crystal, symmetry, system, functional, remark, result, experimental value
PtAgCuAl9, "P4mm, No. 99", "neutral carbon in an interstitial position, 48-atom host supercell, chemical potentials taken from the elemental phases", r2SCAN, doubtful, energy of formation 1.22 eV, -
TiMoCu, P4/nmm, "Zr substituting for Ti, 1 in 8", r2SCAN, -, unit-cell parameter a 3.153 Å; c-axis length 8.889 Å; mean dopant-site bond length (CN = 9) 2.758 Å; lattice volume change on a per-atom basis 1.776 %, -
Hf2RhZn, -, "film, in (110) orientation,, thickness t ≈ 9 Å", r2SCAN, -, E_vac − E_F 4.28 eV, -
(110) L21 HfPd2Al surface, -, t_film = 4.5 Å, r2SCAN, -, average distance from each atom to its closest neighbor 2.613 Å; separation of the film's two opposite outermost atomic planes 2.188 Å; minimum distance between any two atoms 2.609 Å, -
Li3RuO4, "P2/c, No. 13", "fluorine on the oxygen site (next to 5 Li and 1 Ru), 1 out of 16", PBEsol, -, net spin magnetisation per cell 1 μB; highest spin magnetic moment among all atomic sites 1.456 μB, -
(100) CaPtGeSi2 surface, "I4mm, No. 107", t_film = 12.8 Å, WC, -, density of states within about 0.2 eV of the Fermi energy 0.345 states/eV per atom, -
A15 Ta3Au, Pm-3n, "Ag substituting for Ta, 1 in 24", TM, "doubtful: the average over energy may be far from the value at the Fermi level itself, and can even change the other way", density of states within about 0.4 eV of the Fermi energy 0.972 states/eV per atom, -
zinc sulfide, "P3m1, No. 156", "scandium on the zinc site (site 1 of 8), 1 out of 24", r²SCAN+D3(BJ)-ATM, "doubtful: the moment doesn't fit the electron count, so bands are partly filled on this k-mesh", net spin magnetisation per cell 0.875 μB; highest spin magnetic moment among all atomic sites 0.491 μB, -
(110) Pd8AgGa2 surface, "C2/m, No. 12", t_film = 3.8 Å, r²SCAN+SOC, -, E_vac − E_F 4.85 eV, -
Na2HgSe2, "I4/mmm, No. 139", -, HSE06, -, calculated widest band gap in the vicinity of the Fermi level 1.955 eV; calculated E_gap (HOMO-LUMO) 1.955 eV, -
ordered K0.8Na0.2At, "R-3m, No. 166", "neutral missing astatine atom (site 2 of 3), 30-atom supercell", HSE06, doubtful, net spin magnetisation per cell 0.500 μB; highest spin magnetic moment among all atomic sites 0.011 μB, -
LuAlSi, "Cmcm, No. 63", "neutral missing aluminum atom, 36-atom supercell", HISS, -, density of states within about 0.4 eV of the Fermi energy 0.254 states/eV per atom, -
TbIrSi3, "I4mm, No. 107", -, HISS, -, density of states within about 0.4 eV of the Fermi energy 0.211 states/eV per atom; spin polarisation in the vicinity of the Fermi level 5.99 %; highest spin magnetic moment among all atomic sites 6.040 μB, -
chrome carbide, "Cmcm, No. 63", -, r2SCAN, -, heat of formation 0.06 eV per atom, "Cr3C2 (orthorhombic, Pnma): formation enthalpy -88.8 kJ/mol, or -0.184 eV/atom (298 K)"
(110) Au3Cu surface, "Pmmm, No. 47", t_film = 6.1 Å, vdW-DF-cx, -, E_vac − E_F 5.11 eV, -
Sr2BiI, "R-3m, No. 166", -, r2SCAN, -, m_e* 0.39 m₀, -
Na2GeSe3, P21/c, "P substituting for Se (site 2 of 3), 1 in 12", HSE06, -, substitutional energy 2.40 eV, -
CaCu3Se3, "R-3, No. 148", "lead on the calcium site, 1 out of 4", r2SCAN, -, unit-cell parameter a 6.918 Å; c-axis length 20.85 Å; mean dopant-site bond length (CN = 6) 3.022 Å; lattice volume change on a per-atom basis 1.635 %, -
(110) HfNbMnCo surface, "F-43m, No. 216", t_film = 8.7 Å, r²SCAN+rVV10, -, E_vac − E_F 4.37 eV, -
Bi2Ge3O9, "P63/m, No. 176", -, r²SCAN+rVV10, -, heat of formation -1.69 eV per atom, -
Hf3Co2Zn3, "P31m, No. 157", "iron on the cobalt site, 1 out of 6", LDA, doubtful: it includes the strain energy of another functional's geometry, substitutional energy 0.35 eV, -
Ga3N2As, "P3m1, No. 156", "neutral missing arsenic atom (site 1 of 2), 36-atom supercell", GAM, -, density of states within about 0.4 eV of the Fermi energy 0.067 states/eV per atom, -
titanium monoxide, "P-62m, No. 189", "silver on the titanium site (3-fold site), 1 out of 18", PBEsol, -, density of states within about 0.4 eV of the Fermi energy 0.279 states/eV per atom, -
(10-11) Co3Ni2 surface, "R-3m, No. 166", t_film = 8.5 Å, GAM, -, E_vac − E_F 4.37 eV, -
(110) Mg2TiAu3 surface, "P4/mmm, No. 123", t_film = 8.9 Å, r2SCAN, -, γ_surf 1.10 J/m², -
Ti4CrCN4, "R3m, No. 160", "lead on the titanium site (site 2 of 4), 1 out of 16", MS0, -, density of states within about 0.4 eV of the Fermi energy 0.330 states/eV per atom; spin polarisation in the vicinity of the Fermi level -7.50 %; net spin magnetisation per cell 9.791 μB; highest spin magnetic moment among all atomic sites 2.605 μB, -
MgGa2GeN4, "I-42m, No. 121", -, r²SCAN+SOC, doubtful: it includes the strain energy of another functional's geometry, heat of formation -0.67 eV per atom, -
La3NiInS7, "P63, No. 173", -, PBEsol+DMFT, not the ground state, largest lasting magnetic moment of any d shell in the paramagnetic regime 1.788 μB; largest equal-time local magnetic moment of any d shell 1.859 μB, -
(100) ScZr2Au6 surface, "C2/m, No. 12", t_film = 4.3 Å, HSE06, -, E_vac − E_F 3.53 eV, -
Zr3Co8Zn, "Cm, No. 8", "neutral cobalt on the zirconium site (next to 12 Co and 4 Zr), 36-atom supercell", r2SCAN, -, density of states within about 0.4 eV of the Fermi energy 0.865 states/eV per atom; spin polarisation in the vicinity of the Fermi level -42.77 %; net spin magnetisation per cell 32.4 μB; highest spin magnetic moment among all atomic sites 1.794 μB, -
ordered HfS0.75Se1.25, "P3m1, No. 156", "tellurium on the selenium site (site 4 of 5), 1 out of 20", PET-OMat-S+D3(BJ) (machine-learned potential), -, substitutional energy 0.87 eV, -
(100) ordered In0.4Ga0.6As0.8Sb0.2 surface, "I-4m2, No. 119", t_film = 6.3 Å, PET-MAD-S 1.6+D3(BJ) (machine-learned potential), -, γ_surf 0.74 J/m², -